Calculated properties

Formula & Space group & Functional & Result \\
\hline
orthorhombic CrU2N3 & Immm, orthorhombic & r²SCAN & Drude plasma energy ħΩ_p 1.46 eV; root mean square (RMS) electron velocity on the Fermi surface 1.30 ×10⁵ m/s; electrical resistivity times electron MFP 33.8 ×10⁻¹⁶ Ω m²; lowest free-carrier plasma energy 1.40 eV; max. plasma freq. 1.49 eV; resistivity–mean free path product along the best axis 29.9 ×10⁻¹⁶ Ω m² \\
orthorhombic Ho2PdGe6 & Amm2, orthorhombic & r²SCAN & Drude plasma energy ħΩ_p 4.12 eV; root mean square (RMS) electron velocity on the Fermi surface 7.55 ×10⁵ m/s; electrical resistivity times electron MFP 23.8 ×10⁻¹⁶ Ω m²; lowest free-carrier plasma energy 2.45 eV; max. plasma freq. 4.99 eV; resistivity–mean free path product along the best axis 16.8 ×10⁻¹⁶ Ω m² \\
rhombohedral Pd4Ga3 & R-3, rhombohedral & r²SCAN & Drude plasma energy ħΩ_p 3.95 eV; root mean square (RMS) electron velocity on the Fermi surface 5.33 ×10⁵ m/s; electrical resistivity times electron MFP 18.3 ×10⁻¹⁶ Ω m²; lowest free-carrier plasma energy 3.60 eV; max. plasma freq. 4.11 eV; resistivity–mean free path product along the best axis 17.3 ×10⁻¹⁶ Ω m² \\
rhombohedral AgMgIn4Se8 & R3m, rhombohedral & r2SCAN+rVV10 & Drude plasma energy ħΩ_p 1.49 eV; root mean square (RMS) electron velocity on the Fermi surface 1.62 ×10⁵ m/s; electrical resistivity times electron MFP 39.2 ×10⁻¹⁶ Ω m²; lowest free-carrier plasma energy 1.42 eV; max. plasma freq. 1.52 eV; resistivity–mean free path product along the best axis 38.9 ×10⁻¹⁶ Ω m² \\
rhombohedral Mg2Au4InSn & R-3m, rhombohedral & r²SCAN & Drude plasma energy ħΩ_p 6.38 eV; root mean square (RMS) electron velocity on the Fermi surface 10.6 ×10⁵ m/s; electrical resistivity times electron MFP 13.5 ×10⁻¹⁶ Ω m²; lowest free-carrier plasma energy 6.25 eV; max. plasma freq. 6.44 eV; resistivity–mean free path product along the best axis 13.3 ×10⁻¹⁶ Ω m² \\
hexagonal CaLaGa & P63/mmc, hexagonal & r²SCAN & Drude plasma energy ħΩ_p 0.80 eV; root mean square (RMS) electron velocity on the Fermi surface 3.03 ×10⁵ m/s; electrical resistivity times electron MFP 249 ×10⁻¹⁶ Ω m²; lowest free-carrier plasma energy 0.66 eV; max. plasma freq. 1.02 eV; resistivity–mean free path product along the best axis 161 ×10⁻¹⁶ Ω m² \\
orthorhombic La3TiN4 & Pmn21, orthorhombic & r²SCAN & Drude plasma energy ħΩ_p 1.30 eV; root mean square (RMS) electron velocity on the Fermi surface 2.47 ×10⁵ m/s; electrical resistivity times electron MFP 81.2 ×10⁻¹⁶ Ω m²; lowest free-carrier plasma energy 1.10 eV; max. plasma freq. 1.58 eV; resistivity–mean free path product along the best axis 57.7 ×10⁻¹⁶ Ω m² \\
monoclinic Zr3Cu2Al4 & C2/m, monoclinic & r²SCAN & Drude plasma energy ħΩ_p 3.41 eV; root mean square (RMS) electron velocity on the Fermi surface 4.07 ×10⁵ m/s; electrical resistivity times electron MFP 18.2 ×10⁻¹⁶ Ω m²; lowest free-carrier plasma energy 2.63 eV; max. plasma freq. 4.47 eV; resistivity–mean free path product along the best axis 12.3 ×10⁻¹⁶ Ω m² \\
rhombohedral Er2Fe17C3 & R-3m, rhombohedral & r²SCAN & Drude plasma energy ħΩ_p 2.16 eV; root mean square (RMS) electron velocity on the Fermi surface 2.01 ×10⁵ m/s; electrical resistivity times electron MFP 24.3 ×10⁻¹⁶ Ω m²; lowest free-carrier plasma energy 2.06 eV; max. plasma freq. 2.34 eV; resistivity–mean free path product along the best axis 22.2 ×10⁻¹⁶ Ω m² \\
rhombohedral Sc8C3NSe3 & R-3m, rhombohedral & r²SCAN & Drude plasma energy ħΩ_p 2.43 eV; root mean square (RMS) electron velocity on the Fermi surface 3.39 ×10⁵ m/s; electrical resistivity times electron MFP 31.1 ×10⁻¹⁶ Ω m²; lowest free-carrier plasma energy 1.70 eV; max. plasma freq. 2.72 eV; resistivity–mean free path product along the best axis 25.0 ×10⁻¹⁶ Ω m² \\
cubic CaAu4As & F-43m, cubic & r²SCAN & Drude plasma energy ħΩ_p 3.39 eV; root mean square (RMS) electron velocity on the Fermi surface 4.87 ×10⁵ m/s; electrical resistivity times electron MFP 21.2 ×10⁻¹⁶ Ω m² \\
hexagonal Mg3PdPt2Ga3 & P-62m, hexagonal & r²SCAN & Drude plasma energy ħΩ_p 5.45 eV; root mean square (RMS) electron velocity on the Fermi surface 8.00 ×10⁵ m/s; electrical resistivity times electron MFP 14.4 ×10⁻¹⁶ Ω m²; lowest free-carrier plasma energy 5.08 eV; max. plasma freq. 5.63 eV; resistivity–mean free path product along the best axis 14.4 ×10⁻¹⁶ Ω m² \\
V8MoCr2 & C2/m & r²SCAN & Drude plasma energy ħΩ_p 4.77 eV; root mean square (RMS) electron velocity on the Fermi surface 2.99 ×10⁵ m/s; electrical resistivity times electron MFP 7.04 ×10⁻¹⁶ Ω m²; lowest free-carrier plasma energy 3.61 eV; max. plasma freq. 6.15 eV; resistivity–mean free path product along the best axis 4.40 ×10⁻¹⁶ Ω m² \\
orthorhombic La2GaGe3 & Pmm2, orthorhombic & r²SCAN & Drude plasma energy ħΩ_p 3.97 eV; root mean square (RMS) electron velocity on the Fermi surface 5.40 ×10⁵ m/s; electrical resistivity times electron MFP 18.0 ×10⁻¹⁶ Ω m²; lowest free-carrier plasma energy 3.25 eV; max. plasma freq. 4.63 eV; resistivity–mean free path product along the best axis 14.3 ×10⁻¹⁶ Ω m² \\
cubic Nb6MnGa & Pm-3, cubic & r²SCAN & Drude plasma energy ħΩ_p 3.16 eV; root mean square (RMS) electron velocity on the Fermi surface 3.34 ×10⁵ m/s; electrical resistivity times electron MFP 18.3 ×10⁻¹⁶ Ω m²; current spin polarization 48 % \\
tetragonal La2MnNi3As4 & P-4m2, tetragonal & r²SCAN & Drude plasma energy ħΩ_p 2.44 eV; root mean square (RMS) electron velocity on the Fermi surface 3.29 ×10⁵ m/s; electrical resistivity times electron MFP 31.0 ×10⁻¹⁶ Ω m²; lowest free-carrier plasma energy 1.73 eV; max. plasma freq. 2.73 eV; resistivity–mean free path product along the best axis 26.3 ×10⁻¹⁶ Ω m² \\
monoclinic Zr4Ti2Ga3C3 & C2/c, monoclinic & r²SCAN & Drude plasma energy ħΩ_p 3.57 eV; root mean square (RMS) electron velocity on the Fermi surface 4.27 ×10⁵ m/s; electrical resistivity times electron MFP 17.9 ×10⁻¹⁶ Ω m²; lowest free-carrier plasma energy 1.77 eV; max. plasma freq. 4.20 eV; resistivity–mean free path product along the best axis 13.3 ×10⁻¹⁶ Ω m² \\
cubic CuPd5Se8 & F-43m, cubic & r²SCAN & Drude plasma energy ħΩ_p 2.49 eV; root mean square (RMS) electron velocity on the Fermi surface 3.17 ×10⁵ m/s; electrical resistivity times electron MFP 27.6 ×10⁻¹⁶ Ω m² \\
tetragonal YSc5Rh4 & P4/mmm, tetragonal & r²SCAN & Drude plasma energy ħΩ_p 3.11 eV; root mean square (RMS) electron velocity on the Fermi surface 3.14 ×10⁵ m/s; electrical resistivity times electron MFP 17.7 ×10⁻¹⁶ Ω m²; lowest free-carrier plasma energy 2.95 eV; max. plasma freq. 3.18 eV; resistivity–mean free path product along the best axis 17.5 ×10⁻¹⁶ Ω m² \\
rhombohedral AuSn2Bi & R3m, rhombohedral & r2SCAN+rVV10 & Drude plasma energy ħΩ_p 7.48 eV; root mean square (RMS) electron velocity on the Fermi surface 10.3 ×10⁵ m/s; electrical resistivity times electron MFP 9.74 ×10⁻¹⁶ Ω m²; lowest free-carrier plasma energy 6.36 eV; max. plasma freq. 9.33 eV; resistivity–mean free path product along the best axis 6.38 ×10⁻¹⁶ Ω m² \\
MnScCr2Se6 & R3 & r²SCAN & Drude plasma energy ħΩ_p 0.97 eV; root mean square (RMS) electron velocity on the Fermi surface 1.47 ×10⁵ m/s; electrical resistivity times electron MFP 82.2 ×10⁻¹⁶ Ω m²; lowest free-carrier plasma energy 0.92 eV; max. plasma freq. 1.05 eV; resistivity–mean free path product along the best axis 73.2 ×10⁻¹⁶ Ω m² \\
monoclinic Y3Mg4Cu2 & C2/m, monoclinic & r²SCAN & Drude plasma energy ħΩ_p 3.33 eV; root mean square (RMS) electron velocity on the Fermi surface 4.06 ×10⁵ m/s; electrical resistivity times electron MFP 19.8 ×10⁻¹⁶ Ω m²; lowest free-carrier plasma energy 2.89 eV; max. plasma freq. 3.85 eV; resistivity–mean free path product along the best axis 14.9 ×10⁻¹⁶ Ω m² \\
MgAg6Al5 & Cmmm & r²SCAN & Drude plasma energy ħΩ_p 6.48 eV; root mean square (RMS) electron velocity on the Fermi surface 9.49 ×10⁵ m/s; electrical resistivity times electron MFP 12.1 ×10⁻¹⁶ Ω m²; lowest free-carrier plasma energy 6.31 eV; max. plasma freq. 6.58 eV; resistivity–mean free path product along the best axis 11.7 ×10⁻¹⁶ Ω m² \\
tetragonal MgPt7Bi2P2 & I4/mmm, tetragonal & r²SCAN & Drude plasma energy ħΩ_p 4.16 eV; root mean square (RMS) electron velocity on the Fermi surface 5.30 ×10⁵ m/s; electrical resistivity times electron MFP 17.1 ×10⁻¹⁶ Ω m²; lowest free-carrier plasma energy 3.22 eV; max. plasma freq. 4.56 eV; resistivity–mean free path product along the best axis 14.4 ×10⁻¹⁶ Ω m² \\
rhombohedral La2Pd6SiB & R-3m, rhombohedral & r²SCAN & Drude plasma energy ħΩ_p 2.81 eV; root mean square (RMS) electron velocity on the Fermi surface 2.66 ×10⁵ m/s; electrical resistivity times electron MFP 18.8 ×10⁻¹⁶ Ω m²; lowest free-carrier plasma energy 2.37 eV; max. plasma freq. 3.53 eV; resistivity–mean free path product along the best axis 12.4 ×10⁻¹⁶ Ω m² \\
orthorhombic HfZn16 & Cmcm, orthorhombic & r²SCAN & Drude plasma energy ħΩ_p 3.92 eV; root mean square (RMS) electron velocity on the Fermi surface 6.24 ×10⁵ m/s; electrical resistivity times electron MFP 21.3 ×10⁻¹⁶ Ω m²; lowest free-carrier plasma energy 3.37 eV; max. plasma freq. 4.30 eV; resistivity–mean free path product along the best axis 17.7 ×10⁻¹⁶ Ω m² \\
orthorhombic Na2SnBr5 & Cmcm, orthorhombic & r2SCAN+rVV10 & Drude plasma energy ħΩ_p 1.52 eV; root mean square (RMS) electron velocity on the Fermi surface 3.45 ×10⁵ m/s; electrical resistivity times electron MFP 79.8 ×10⁻¹⁶ Ω m²; lowest free-carrier plasma energy 0.34 eV; max. plasma freq. 2.36 eV; resistivity–mean free path product along the best axis 34.6 ×10⁻¹⁶ Ω m² \\
trigonal La2Pt4InSn & P-3m1, trigonal & r²SCAN & Drude plasma energy ħΩ_p 4.66 eV; root mean square (RMS) electron velocity on the Fermi surface 5.96 ×10⁵ m/s; electrical resistivity times electron MFP 14.9 ×10⁻¹⁶ Ω m²; lowest free-carrier plasma energy 3.80 eV; max. plasma freq. 5.03 eV; resistivity–mean free path product along the best axis 13.1 ×10⁻¹⁶ Ω m² \\
monoclinic Zr8CN2 & C2/m, monoclinic & r²SCAN & Drude plasma energy ħΩ_p 2.13 eV; root mean square (RMS) electron velocity on the Fermi surface 2.74 ×10⁵ m/s; electrical resistivity times electron MFP 32.0 ×10⁻¹⁶ Ω m²; lowest free-carrier plasma energy 2.05 eV; max. plasma freq. 2.26 eV; resistivity–mean free path product along the best axis 28.9 ×10⁻¹⁶ Ω m² \\
hexagonal Mg3RhAu2Ga3 & P-62m, hexagonal & r²SCAN & Drude plasma energy ħΩ_p 5.07 eV; root mean square (RMS) electron velocity on the Fermi surface 7.38 ×10⁵ m/s; electrical resistivity times electron MFP 16.5 ×10⁻¹⁶ Ω m²; lowest free-carrier plasma energy 4.33 eV; max. plasma freq. 5.40 eV; resistivity–mean free path product along the best axis 16.1 ×10⁻¹⁶ Ω m² \\
tetragonal HfMo2 & I4/mmm, tetragonal & r²SCAN & Drude plasma energy ħΩ_p 6.10 eV; root mean square (RMS) electron velocity on the Fermi surface 6.37 ×10⁵ m/s; electrical resistivity times electron MFP 8.70 ×10⁻¹⁶ Ω m²; lowest free-carrier plasma energy 4.07 eV; max. plasma freq. 6.90 eV; resistivity–mean free path product along the best axis 6.84 ×10⁻¹⁶ Ω m² \\
tetragonal Hf4TiZn3 & P4/mmm, tetragonal & r²SCAN & Drude plasma energy ħΩ_p 2.34 eV; root mean square (RMS) electron velocity on the Fermi surface 2.40 ×10⁵ m/s; electrical resistivity times electron MFP 24.2 ×10⁻¹⁶ Ω m²; lowest free-carrier plasma energy 1.50 eV; max. plasma freq. 2.67 eV; resistivity–mean free path product along the best axis 19.1 ×10⁻¹⁶ Ω m² \\